Computed values

Within MACE-MPA-0 (machine-learned potential), Cu2SnGeO6 (space group Pmm2, No. 25) (remark: doubtful: it includes the strain energy of another functional's geometry) is found to have a mixing energy relative to CuGeO3 and CuSnO3 in the Pmma structure of 17.58 meV/atom.